DFT results

## W-Hg compound W8Hg [I4/mmm]
hybrid DFT (HSE06) results
mean density of states in a window of roughly ±0.2 eV centred on EF: 0.550 states/eV per atom

## LiAuSb2 (lithium gold antimonide) [C2/m]
r²SCAN+rVV10 results
mean density of states in a window of roughly ±0.2 eV centred on EF: 0.377 states/eV per atom
mean Fermi velocity ⟨vF⟩: 7.317 10⁵ m/s